According to r2SCAN+U, BiAlMoO6 (space group Pna21) has a volume of 11.6 Å3/atom.
According to r2SCAN, from the optical spectrum, Cs2LiCu5Se6 (space group P-4m2) has an intraband plasma frequency of 2.73 eV.
At the DFT-r2SCAN level, Be6PN3 (space group Ia-3) shows an enthalpy of formation of -0.72 eV/atom.
According to r2SCAN+D4, PtP2 (space group R-3m) has a bulk modulus K of 164 GPa.
At the DFT-r2SCAN level, the (12-31) surface of Ti3Se4 (space group P63/m) shows a surface energy per unit area of 0.68 J m-2.
According to DFT-r2SCAN, WRh2 (space group Immm) has a density of 15.04 g/cm^3, an energy relative to competing phases of 82 meV per atom, an E_coh per atom of 6.46 eV/atom and a D(EF) of 0.92 per eV per atom.
At the r2SCAN's bands fitted to HSE06's (with spin-orbit coupling) level, Si19C4 (space group P-43n) (temperature: 900, bands: hse06, carriers: holes, doping: 19) shows a bandgap of the input band structure (HSE06 with SOC) of 1.48 eV.
According to DFT-r2SCAN, CoTaO4 (space group P-421m) has a bulk modulus K of 249 GPa.
According to DFT-r2SCAN, Y3RhO (space group Cmcm) (remark: the magnetic order is undecided) has a maximum local magnetic moment of 0.03 Bohr magnetons, a μ0M of 0.03 T and a magnitude of the spin polarisation of the Fermi-level density of states of 12 %.
According to DFT-HSE06, Tl2Zn3Te4 (space group C2/c) has a computed min. direct gap of 1.99 eV.
According to DFT-r2SCAN, Ba3Sn3Si2O13 (space group P-62m) has an electron density-of-states effective mass of 0.37 mₑ, a hole DOS mass of 7.66 mₑ, a minimum interband spacing to the next-higher band over near-edge electron states of 2.03 eV, a lightest principal electron mass of 0.34 mₑ, an electron effective mass in the heaviest direction of 0.40 mₑ and a splitting between the spin-up and spin-down conduction band minima of 0.00 eV.
At the DFT-r2SCAN level, Y2ZrB6(10-13) surface (space group P6/mmm) shows a surface energy per unit area of 2.14 J m-2.
According to DFT-r2SCAN, BeI2 (space group Pna21) has a bulk modulus K of 2 GPa.
According to r2SCAN+rVV10, RbK2AgAl4O8 (space group P212121) has a computed energy band gap of 3.22 eV.
According to r2SCAN+U, Hf3V4O16 (space group C2) (no spin) has a bulk modulus K of 158 GPa.
According to DFT-r2SCAN, PaBi (space group R-3m) has a volume of 32.2 Å3/atom.
At the DFT-HSE06 level, α-Y2Si2O7 (space group P-1) shows a computed min. direct gap of 6.68 eV and a computed Eg^SOC of 6.54 eV.
According to DFT-r2SCAN, Ba2Ti3Nb5O12 (space group P4mm) has a bulk modulus K of 190 GPa.
According to DFT-r2SCAN, Hf5TaC6 (space group C2/m) has a net magnetic moment μ of 0.00 μB per atom.
According to AMSET without the carriers' screening of phonons (r2SCAN's bands fitted to HSE06's, with spin-orbit coupling), TlBiS4 (space group Pcca) (temperature: 900, bands: hse06, carriers: electrons, doping: 19) has an n-type carrier mobility at 900 K computed with AMSET of 12 cm² V⁻¹ s⁻¹, an electron mobility μe at 900 K along the second-highest-mobility axis (AMSET) of 12 cm² V⁻¹ s⁻¹, a fraction of electron scattering due to polar phonons in the pure crystal at 900 K of 97 %, a Fröhlich scattering rate for electrons in the pristine material at 900 K of 306.0 per ps, an AMSET carrier mobility at an n-type doping level of 10¹⁹ cm⁻³ and T = 900 K of 11 cm² V⁻¹ s⁻¹ and an electrical conductivity at an electron concentration of 10¹⁹ cm⁻³ and 900 K (AMSET) of 19 S/cm.
At the anisotropic Eliashberg theory in r2SCAN level, Sc3BC3 (space group Cmcm) (spin-orbit: if heavy) shows a r2SCAN superconducting critical temperature from the anisotropic Eliashberg equations with any spin–orbit coupling (SOC) correction applied of 0.0 K.
According to Boltzmann equation in PET-MAD, on a structure that the potential relaxed and DFT didn't, AgHgGaSe3 (space group C2221) (temperature: 300) has a directionally averaged lattice contribution to the thermal conductivity at 300 K (MLFF + BTE) of 0.58 W/(m K), a phonon thermal conductivity in the direction of highest conductivity at 300 K from Boltzmann transport calculations with an ML potential of 0.93 W/(m K), an average lattice thermal conductivity without isotope scattering at 300 K from the Boltzmann transport equation with a machine-learned interatomic potential of 0.58 W/(m K), a MLIP-predicted mean relative line width of the phonon modes at 300 K from the Peierls-Boltzmann equation of 4.22 %, a relative coherence contribution to the lattice thermal conductivity at 300 K (BTE, machine-learned potential) of 16.23 % and a proportion of heat-carrying phonon scattering due to 4-phonon interactions at 300 K (Peierls-Boltzmann equation, machine-learning force field) of 25.1 %.
At the strained cells' stresses (r2SCAN+rVV10) level, Cu2CdP8 (space group P1) shows a longitudinal elastic modulus (AMSET input) of 133 GPa.
At the DFT-r2SCAN level, W2ReC3 (space group R32) shows a net magnetic moment μ of 0.00 μB per atom.
According to r2SCAN+rVV10, LiNbIrGa (space group F-43m) has an enthalpy of formation of -0.65 eV/atom.
According to Boltzmann equation in PET-MAD, on a structure that the potential relaxed and DFT didn't, Mg2AlTaO6 (space group R3) (temperature: 300) has a directionally averaged lattice contribution to the thermal conductivity at 300 K (MLFF + BTE) of 8.48 W/(m K), a phonon thermal conductivity in the direction of highest conductivity at 300 K from Boltzmann transport calculations with an ML potential of 8.82 W/(m K), a lowest directional lattice thermal conductivity at 300 K from the Boltzmann transport equation with a machine-learning interatomic potential of 7.80 W/(m K), a lattice thermal conductivity anisotropy ratio κ_max/κ_min at 300 K (BTE, machine-learned potential) of 1.13, an average lattice thermal conductivity without isotope scattering at 300 K from the Boltzmann transport equation with a machine-learned interatomic potential of 8.53 W/(m K) and a MLIP-predicted mean relative line width of the phonon modes at 300 K from the Peierls-Boltzmann equation of 1.41 %.
According to r2SCANh, Ag2CuO4 (space group P21/c) has a volume of 11.8 Å3/atom.
At the DFT-r2SCAN level, HfBeGe(20-23) surface (space group P63/mmc) shows a surface energy per unit area of 1.89 J m-2.
At the r2SCAN+U level, SrCu10O6 (space group P21/c) shows a shear modulus of elasticity of 10 GPa and a Young's modulus E of 29 GPa.
At the r2SCAN+U level, WReO4 (space group P21212) shows a net magnetic moment μ of 0.00 μB per atom.
At the r2SCAN+rVV10 level, TeS4O14 (space group P21/c) shows a shear modulus of elasticity of 16 GPa and a Young's modulus E of 38 GPa.
At the DFT-r2SCAN level, Sc3NiH4 (space group P4/mmm) shows a bulk modulus K of 104 GPa.